| compound | case | functional | remark | ΔE_ads before reaction (negative if bound) [eV] | energy of the separated products relative to the separated reactants [eV] | ΔE_rxn from the separated reactants to the adsorbed products, prior to desorption [eV] | product desorption energy [eV] |
|---|---|---|---|---|---|---|---|
| hydroxylated α-cristobalite SiO2(101) with 4.9 single silanols per nm² | reaction O-SiMe3* + H → O-SiMe2* + CH4 (ligand's removal by a hydrogen atom; following O-H* + SiMe3(NMe2) → O-SiMe3* + HNMe2; the grafted Si is bonded to one O of the surface), in-plane supercell area 1.63 nm² | rev-vdW-DF2//r²SCAN+rVV10 | not checked against measurements | -0.02 | -0.75 | -0.90 | 0.15 |